Calculated properties

[r2SCAN+U and HSE06] NiCa2SbO6 (P-1, triclinic): clamped-ion dielectric permittivity ε(∞) = 5.10, lattice contribution to the static dielectric constant = 10.3, optical index n = 2.26, birefringence Δn = 0.250, sub-bandgap reflectance = 0.149, electronic polarisability = 15.7 Å³ per formula unit
[r2SCAN+U] IrCoSr2O6 (P-1, triclinic): V/N = 12 Å3/atom